Simulation summary

tetragonal ZnRuTi2 [P4/mmm], under uniaxial strain of +1% in the [001] direction; PET-OMAD-S (machine-learned potential) (remark: without LO-TO splitting); highest Γ-point phonon frequency 294 1/cm
MgZnIn4O8 [F-43m]; GGA-PBEsol (remark: without LO-TO splitting); highest Γ-point phonon frequency 578 1/cm
rhombohedral Cu2PdLa [R3m]; SevenNet-l3i5 (machine-learned potential) (remark: without LO-TO splitting); highest Γ-point phonon frequency 188 1/cm
orthorhombic NiV2 [Fmmm], +2% isotropic strain within the (010) plane; PET-OMat-S (machine-learned potential) (remark: without LO-TO splitting); highest Γ-point phonon frequency 264 1/cm
orthorhombic ClF3 [Cmc21]; r²SCAN+D3(BJ) (remark: doubtful: it relaxed to a cell whose proportions differ from the given one's by over 8%; without LO-TO splitting); highest Γ-point phonon frequency 753 1/cm
GaAl2N2P [P21]; PET-OMAD-S (machine-learned potential) (remark: without LO-TO splitting); highest Γ-point phonon frequency 663 1/cm
orthorhombic AlNi2La2 [Immm]; GGA-PBEsol (remark: without LO-TO splitting); highest Γ-point phonon frequency 276 1/cm
monoclinic Mo2NbHfN4 [P2/m]; PET-MAD-S 1.6 (machine-learned potential) (remark: without LO-TO splitting); highest Γ-point phonon frequency 558 1/cm
ZrTiAl6 [P4/mmm]; MACE-MPA-0 (machine-learned potential) (remark: without LO-TO splitting); highest Γ-point phonon frequency 327 1/cm
cubic CuAuSb [F-43m]; HSE (remark: without LO-TO splitting); highest Γ-point phonon frequency 146 1/cm
stannite SnCdCu2S4 [I-42m]; BEEF-vdW (remark: without LO-TO splitting); highest Γ-point phonon frequency 318 1/cm
tetragonal ZnFr2F5 [P4/mmm], under uniaxial strain of +1% in the [110] direction; GGA-PBEsol (remark: without LO-TO splitting); highest Γ-point phonon frequency 452 1/cm